Simulation summary

Pt2MgCaSi2 in P-3m1
functional: r2SCAN meta-GGA
states at Fermi level with spin-orbit coupling: 0.37 per eV per atom
cohesive energy with spin-orbit coupling: 4.79 eV/atom

Pt2Pd3La in P6/mmm
functional: r2SCAN meta-GGA
states at Fermi level with spin-orbit coupling: 0.80 per eV per atom

MnTh6Cl15 in Im-3m
functional: r2SCAN+rVV10
states at Fermi level with spin-orbit coupling: 0.29 per eV per atom

Mo4W3Nb2 in P-3m1
functional: r2SCAN meta-GGA
states at Fermi level with spin-orbit coupling: 0.43 per eV per atom

NpAlBa2S6 in Fm-3m
functional: r2SCAN meta-GGA
states at Fermi level with spin-orbit coupling: 0.20 per eV per atom

Ac3InGa5O14 in P321
functional: r2SCAN meta-GGA
states at Fermi level with spin-orbit coupling: 0.44 per eV per atom

TiRhPtZn in I-4m2
functional: r2SCAN meta-GGA
states at Fermi level with spin-orbit coupling: 0.32 per eV per atom
cohesive energy with spin-orbit coupling: 5.00 eV/atom

Au3Pd4Nb in I4/mmm
functional: r2SCAN meta-GGA
states at Fermi level with spin-orbit coupling: 0.48 per eV per atom

PdBa6Sb2N in P21/c
functional: r2SCAN+rVV10
states at Fermi level with spin-orbit coupling: 0.22 per eV per atom

Ga4AgIrSc2 in Amm2
functional: r2SCAN meta-GGA
states at Fermi level with spin-orbit coupling: 0.39 per eV per atom

IrCeSiH in P4/nmm
functional: r2SCAN meta-GGA
states at Fermi level with spin-orbit coupling: 0.71 per eV per atom

In4NiYb in Cmcm
functional: r2SCAN meta-GGA
states at Fermi level with spin-orbit coupling: 0.73 per eV per atom

GaAu6CuBa2 in R-3m
functional: r2SCAN meta-GGA
states at Fermi level with spin-orbit coupling: 0.37 per eV per atom

Sn2Pd2Ba in C2/m
functional: r2SCAN meta-GGA
states at Fermi level with spin-orbit coupling: 0.51 per eV per atom

GaZn2PtSr in Imm2
functional: r2SCAN meta-GGA
states at Fermi level with spin-orbit coupling: 0.39 per eV per atom

PuI2F4 in P-1
functional: r2SCAN+rVV10
states at Fermi level with spin-orbit coupling: 0.66 per eV per atom

Rh3Fr2O4 in Fmmm
functional: r2SCAN meta-GGA
states at Fermi level with spin-orbit coupling: 0.25 per eV per atom

HfMg15 in P-6m2
functional: r2SCAN meta-GGA
states at Fermi level with spin-orbit coupling: 0.45 per eV per atom
cohesive energy with spin-orbit coupling: 1.94 eV/atom

Ag2CuPuO6 in C2/m
functional: r2SCAN+U
states at Fermi level with spin-orbit coupling: 0.29 per eV per atom

AuPtCa3 in P21/c
functional: r2SCAN meta-GGA
states at Fermi level with spin-orbit coupling: 0.50 per eV per atom

TiCuSn in I4/mmm
functional: r2SCAN meta-GGA
states at Fermi level with spin-orbit coupling: 0.40 per eV per atom

SnCuCa in Pnma
functional: r2SCAN meta-GGA
states at Fermi level with spin-orbit coupling: 0.44 per eV per atom

AgPt2F11 in I4/mcm
functional: r2SCAN meta-GGA
states at Fermi level with spin-orbit coupling: 0.59 per eV per atom

SnIn3Pd4 in Im-3m
functional: r2SCAN meta-GGA
states at Fermi level with spin-orbit coupling: 0.28 per eV per atom

Pr2Pd2Pb in P4/mbm
functional: r2SCAN meta-GGA
states at Fermi level with spin-orbit coupling: 0.56 per eV per atom

Au2PtNb2 in Immm
functional: r2SCAN meta-GGA
states at Fermi level with spin-orbit coupling: 0.67 per eV per atom

Ga5Sn4 in I4/mmm
functional: r2SCAN meta-GGA
states at Fermi level with spin-orbit coupling: 0.40 per eV per atom

La8Ir3PtAu4 in R-3m
functional: r2SCAN meta-GGA
states at Fermi level with spin-orbit coupling: 0.54 per eV per atom

Ti3HfAs2P2 in P3m1
functional: r2SCAN meta-GGA
states at Fermi level with spin-orbit coupling: 0.35 per eV per atom

Pd2NiI6 in C2/m
functional: r2SCAN+U+rVV10
states at Fermi level with spin-orbit coupling: 0.11 per eV per atom

TiTaCrRh in P4mm
functional: r2SCAN meta-GGA
states at Fermi level with spin-orbit coupling: 0.37 per eV per atom
cohesive energy with spin-orbit coupling: 5.60 eV/atom

Ir2Ti2Sc in Cmcm
functional: r2SCAN meta-GGA
states at Fermi level with spin-orbit coupling: 0.55 per eV per atom
cohesive energy with spin-orbit coupling: 6.03 eV/atom